Simulation summary

formula  symmetry  case  method  remark  result  measured
LaScTe3  #156  -  DFT-LDA  doubtful  reciprocal of the direction-averaged inverse hole effective mass 0.826 m0  -
ordered Na0.25Cs0.75H  #47  -  rSCAN  doubtful  reciprocal of the direction-averaged inverse hole effective mass 0.660 m0  -
2H-AgGaO2  P63/mmc  -  DFT (PBE)  doubtful  reciprocal of the direction-averaged inverse hole effective mass 1.484 m0  -
Sr2HfTiO6  Amm2  -  LDA+U  doubtful  reciprocal of the direction-averaged inverse hole effective mass 1.272 m0  -
CsInS2  I-42d  -  DFT-LDA  -  reciprocal of the direction-averaged inverse hole effective mass 0.958 m0  -
Mg4ZrSnO8  #10  +3% biaxial strain in the (001) plane  DFT (PBEsol)  doubtful  reciprocal of the direction-averaged inverse hole effective mass 1.244 m0  -
ferroelectric LiNbO3  R3c  -2% uniaxial strain along [1-100]  DFT-LDA  -  reciprocal of the direction-averaged inverse hole effective mass 1.819 m0  -
HfSnCl8  P2  -  DFT (PBE)  doubtful  reciprocal of the direction-averaged inverse hole effective mass 2.506 m0  -
pyrochlore Lu2Mn2O7  -  -  DFT (PBEsol)  doubtful  reciprocal of the direction-averaged inverse hole effective mass 1.793 m0  -
AlTaO4  Cmc21  -3% uniaxial strain along [001]  DFT-LDA  doubtful  reciprocal of the direction-averaged inverse hole effective mass 1.185 m0  -
ordered In0.5Sc0.25Al0.25N  #8  +2% uniaxial strain along [100], other dimensions held  AM05  -  reciprocal of the direction-averaged inverse hole effective mass 1.479 m0; strain energy 3.622 meV per atom; uniaxial stress (tension positive) 4.524 GPa  -
Ga3Al3P5As  #156  -  DFT (PBEsol)  -  reciprocal of the direction-averaged inverse hole effective mass 0.264 m0  -
Mo2S3Te  -  sheet  GLLB-SC  -  reciprocal of the direction-averaged inverse hole effective mass 1.514 m0  -
BiSbSeTe2  -  isolated sheet, +4.5% uniaxial strain in its plane, at right angles to a shortest lattice vector, other dimensions held  r2SCAN meta-GGA  -  reciprocal of the direction-averaged inverse hole effective mass 0.457 m0; strain energy 12.86 meV per atom; uniaxial stress as force per unit width (positive for tension) 2.870 N/m  -
Cs2O (dicesium oxide)  #166  -  vdW-DF2  doubtful: it relaxed to a cell whose proportions differ from the given one's by over 8%  reciprocal of the direction-averaged inverse hole effective mass 2.874 m0  -
ordered Sn0.25Ge0.25Si0.5O2  #143  +0.8% biaxial strain in the (0001) plane  PBE+D3  -  reciprocal of the direction-averaged inverse hole effective mass 2.357 m0; strain energy 0.441 meV per atom; average in-plane stress (tensile positive) 0.492 GPa  -
Al6P2As3Sb  #8  on the lattice of Ga6P2As3Sb  DFT (PBEsol)  doubtful  reciprocal of the direction-averaged inverse hole effective mass 0.279 m0  -
SrAl2ZrO6  #121  -  DFT (PBE)  -  reciprocal of the direction-averaged inverse hole effective mass 1.016 m0  -
K2NiF4-type Sr2MnO4  -  +1% uniaxial strain along [110]  DFT (PBEsol)  -  reciprocal of the direction-averaged inverse hole effective mass 1.943 m0; highest spin moment of any atom 2.540 μB; strain energy 0.785 meV per atom; uniaxial stress (tension positive) 2.224 GPa  unstrained Sr2MnO4 (K2NiF4 type, I4/mmm): ordered moment = 2.42 μB (for Mn, along c, neutron diffraction)
H2Hg2SiO5  #44  -  revTPSS  doubtful  reciprocal of the direction-averaged inverse hole effective mass 1.884 m0  -
ZrGeSiO6  #3  -  SCAN  doubtful  reciprocal of the direction-averaged inverse hole effective mass 2.626 m0  -
ordered Ba0.5Ca0.5SnO3  #38  -  DFT (PBEsol)  doubtful  reciprocal of the direction-averaged inverse hole effective mass 1.379 m0  -
ordered PbHf0.5Ti0.5O3  #123  -  DFT-LDA  -  reciprocal of the direction-averaged inverse hole effective mass 0.412 m0  -
PbSnO3 (lead metastannate)  #99  on the lattice of PbTiO3  DFT (PBEsol)  -  reciprocal of the direction-averaged inverse hole effective mass 0.647 m0  -
β-Si3N4  P63/m  +1.5% biaxial strain in the (0001) plane  DFT (PBEsol)  -  reciprocal of the direction-averaged inverse hole effective mass 1.097 m0  -
AlB3N4  #44  at 6 GPa  PBE+D3(BJ)  doubtful  reciprocal of the direction-averaged inverse hole effective mass 1.111 m0  -
Zn3InAlO6  R3m  +1.5% uniaxial strain along [11-20]  DFT (PBE)  -  reciprocal of the direction-averaged inverse hole effective mass 1.045 m0; strain energy 1.128 meV per atom; uniaxial stress (tension positive) 2.115 GPa  -
ordered W0.5Mo0.5Se2  #59  +1% biaxial strain in the (010) plane  GFN1-xTB (tight binding)  -  reciprocal of the direction-averaged inverse hole effective mass 1.038 m0; strain energy 2.134 meV per atom; average in-plane stress (tensile positive) 1.737 GPa  -
2H-WSSe  -  -2% biaxial strain in the (0001) plane  PBE+D3(BJ)  -  reciprocal of the direction-averaged inverse hole effective mass 0.817 m0; strain energy 12.90 meV per atom; average in-plane stress (tensile positive) -5.769 GPa  -
HfSiC2  #8  -  DFT (PBEsol)  -  reciprocal of the direction-averaged inverse hole effective mass 1.101 m0  -
Ba4Ti2PtO10  #64  +3% uniaxial strain along [010]  DFT (PBEsol)  doubtful  reciprocal of the direction-averaged inverse hole effective mass 2.752 m0; strain energy 4.484 meV per atom  -
BaSrTi2O6  Pmm2  +0.75% uniaxial strain along [100]  vdW-DF-cx  doubtful  reciprocal of the direction-averaged inverse hole effective mass 1.148 m0  -